Computed values

tetragonal Ga2In6Sr [P4/mmm], neutral H interstitial defect, 36-site supercell, all Δμ = 0 relative to the elemental phases by PET-OMat-S (machine-learned potential) (remark: doubtful: it relaxed to a cell whose proportions differ from the given one's by over 8%) -> formation enthalpy 0.48 eV
monoclinic VTiO4(010) slab [P21/m], thickness t = 7.3 Å by r2SCAN -> E_vac − E_VBM 5.36 eV
tetragonal GaCo2Zr5 [I4/mcm], Cd-on-Ga substitution, 1 out of 4 by PET-MAD-S 1.6 (machine-learned potential) (remark: doubtful: it relaxed to a cell whose proportions differ from the given one's by over 8%) -> energy of substitution 1.18 eV
PdZn3 [Pm-3m], (111) surface, 6.6 Å film by OFR2 -> surface energy per unit area 1.05 J/m2
trigonal Al6IrSi2 [P31m] by PBEsol -> DOS near EF (about ±0.4 eV) 0.238 states/eV per atom
cubic NiTi3 [Pm-3n], Co-on-Ni substitution, 1 out of 8 by HSE06 -> energy of substitution 0.93 eV
pyrite-type ZnO2, Ir-on-Zn substitution, 1 out of 8 by r²SCAN+rVV10 -> total magnetization of the cell 1 Bohr magnetons, largest local spin magnetic moment μ_spin 0.087 Bohr magnetons
Ta6Ag3Au [Amm2] by PBEsol (remark: doubtful: it relaxed to a cell whose proportions differ from the given one's by over 8%) -> volume per atom 17.2 Å³/atom
SrCl4 [P-1], I substituting for Cl (site 3 of 4), 1 in 24 by HSE06 (remark: doubtful: it includes the strain energy of another functional's geometry) -> energy of substitution -0.38 eV
trigonal MnRbO6I [P312], neutral O vacancy defect, 27-site supercell by B3LYP -> theoretical widest band gap in the vicinity of the Fermi level 2.447 eV, theoretical energy of the lowest unoccupied state relative to the highest occupied state 2.447 eV, total magnetization of the cell 9 Bohr magnetons, largest local spin magnetic moment μ_spin 2.849 Bohr magnetons
B27 TiSi(110) slab, thickness t = 9.5 Å by PET-OMAD-S (machine-learned potential) -> surface energy per unit area 2.03 J/m2
tetragonal InZr4Ge [P4/mcc] by MACE-MPA-0 (machine-learned potential) -> formation enthalpy -0.43 eV per atom
CoCuSn4 [P4/mmm], Mn substituting for Cu, 1 in 4 by r2SCAN (remark: doubtful) -> a-axis lattice constant 4.442 angstrom, lattice constant c 6.318 angstrom, average distance from the dopant site to its 8 nearest neighbors 2.762 angstrom, volumetric strain based on volume per atom 1.087 %
tetragonal Pt8Ir [I4/mmm] by r²SCAN+SOC -> volume per atom 15.2 Å³/atom
Ti2B3 [Cmcm] by PBEsol -> DOS near EF (about ±0.4 eV) 0.352 states/eV per atom
NiCaSi2, thin film exposing the (11-20) face, slab thickness of about 8 Å, surface indexed in the ordered cell by PBEsol -> a-axis lattice constant 6.666 angstrom, cell length b 10.50 angstrom, average distance from each atom to its closest neighbor 2.453 angstrom, distance between the outermost atomic planes 5.980 angstrom